dissociation of adsorbed SiH₂I₂ into SiHI₂* and H* on Si-terminated Mo₃Si(110) bearing 3.7 PF₃ per nm², supercell area of 1.35 nm²; harmonic transition-state theory on r²SCAN+rVV10//rev-vdW-DF2 (remark: the same calculation in rev-vdW-DF2 missed its lab check on clean surfaces' barriers; the layer rearranges into a higher form than its reference, and a lower one may exist; the saddle is mainly another motion than the bond's breaking); base-10 logarithm of the forward reaction rate constant in s⁻¹ at 200 °C: 12.3; base-10 logarithm of the forward reaction rate constant in s⁻¹ at 300 °C: 12.3; base-10 logarithm of the forward reaction rate constant in s⁻¹ at 400 °C: 12.3; log₁₀ of the reaction probability per gas-surface collision at 300 °C, without blocking by the layer: 0.0
gaseous Ga(CF3), name: (trifluoromethyl)gallium; binary-encounter-Bethe (BEB) theory on G0W0 levels//ωB97X-D3(BJ) (remark: not checked against measurements); Maxwellian electron-impact ionization rate coefficient at Te = 2 eV: 1.8e-16 m³/s; Maxwellian electron-impact ionization rate coefficient at Te = 3 eV: 1.3e-15 m³/s; Maxwellian electron-impact ionization rate coefficient at Te = 5 eV: 8.2e-15 m³/s; Maxwellian electron-impact ionization rate coefficient at Te = 10 eV: 4.6e-14 m³/s
α-quartz SiO₂ (P3₂21), Sn_Si–S_O, charge -1, spin 1/2, about C1 symmetry, nucleus: S with 1 Si at 2.04 Å and 1 Sn at 2.49 Å, part of the defect, 2.49 Å from the atom with the most spin; HSE06 (remark: the isotropic part lacks core polarization); ³³S HFC tensor principal component (smallest in magnitude): 9.05 MHz; ³³S A-tensor eigenvalue with the middle absolute value: 9.21 MHz; largest-magnitude principal value of the ³³S hyperfine tensor: 103 MHz
amorphous oxide of Ga and Zn in the atomic ratio 1:2, O atom (bonded to 4 Zn; 3.38 Å from the defect) at an O vacancy (charge +2; the missing O was bonded to 4 Zn; nearest metals Zn at 2.4 Å, Zn at 2.5 Å, Zn at 2.7 Å, Zn at 2.8 Å and Zn at 3.2 Å); HSE06 on r²SCAN geometries (remark: such values missed their lab check; a learned potential made the glass); NQCC C_Q for ¹⁷O: -2.69 MHz
hydroxylated α-Al2O3(0001), with 15.3 bridging OH per nm², band of the bend of OH bonded to two Al (mixed with the Si-O stretch of O bonded to two Al and Si; the higher in wavenumber of 2 such; 7 modes per cell) at the reacting site before the step O-SiMe3* + ZnEt2 → O-ZnEt* + SiMe3Et (earlier: SiMe3(NMe2) binds at O-H and loses NMe2 as HNMe2), 1.4 nm² cell; rev-vdW-DF2 (remark: such values missed their lab check in r2SCAN+rVV10); intensity-weighted mean harmonic frequency: 905 1/cm
Ga₂O₃ (amorphous), O atom (of a hydroxyl; neighbours Ga at 2.05 Å (which has 6 O), Ga at 2.12 Å (5 O), Ga at 2.19 Å (5 O); H at 0.979 Å; 0.98 Å from the defect) at interstitial H (charge +1; as a hydroxyl; nearest metals Ga at 2.5 Å, Ga at 2.5 Å, Ga at 2.6 Å, Ga at 2.8 Å and Ga at 2.8 Å); r²SCAN ΔSCF (remark: a learned potential made the glass; without the cell's charged background, about 0.2 eV higher per unit of positive charge); O 1s core-level binding energy shift relative to the O average in the defect-free film: 1.17 eV
monoclinic HfO₂, Hᵢ–Sr_Hf, q = -1; r2SCAN (remark: such values missed their lab check, which had only other elements; the frozen core may make Hf's shifts 10 to 20% too large); initial-state ΔBE(Hf 4f) vs. defect-free crystal (single atom at r = 2.8 Å from defect center): -0.07 eV; initial-state ΔBE(Hf 4f) vs. defect-free crystal (single atom at r = 3.1 Å from defect center): 0.00 eV; initial-state ΔBE(Hf 4f) vs. defect-free crystal (single atom at r = 4.0 Å from defect center): -0.14 eV
Si_Ru substitutional defect in amorphous Ru₇₂B₂₈, avg. over sites; RPBE on r²SCAN geometries (remark: not checked against measurements; a learned potential made the glass); substitutional defect formation energy (bulk Si and bulk Ru reservoirs): -0.84 eV